- Mg5HgS4Se2 (P3m1), biaxially strained by -3% in the (11-20) plane: MGGAC hole mass (harmonic mean over directions) 0.636 m_e, median energy of the optical transitions 7.667 eV
- Ti3Ni4Ge4 (Immm), -0.5% biaxial strain in the (001) plane: r²SCAN density of states within about 0.4 eV of the Fermi level 0.548 states/eV per atom, energy relative to the unstrained cell 0.831 meV/atom, mean in-plane stress, positive in tension -1.656 GPa
- SnSi5 (tin silicide) (P2/c): r²SCAN mean distance from the Sn site to its 4 nearest neighbours 2.558 Å
- Fe-Mn-Co compound Fe10MnCo (P-1): r²SCAN (remark: doubtful: the run may have ended in a false, metastable or unconverged electronic or spin state) density of states within about 0.4 eV of the Fermi level 0.575 states/eV per atom, spin polarisation near the Fermi level -20.75 %, largest spin moment on one atom 2.813 μB